Computed values

crystal	space group	case	theory	median speed of the phonons responsible for heat conduction along the hardest heat-flow direction [km s⁻¹]	median relaxation time of heat-carrying phonons along the lowest-κ direction [ps]
BSF	P21/m	at 300 K	r²SCAN+rVV10	1.7	3.8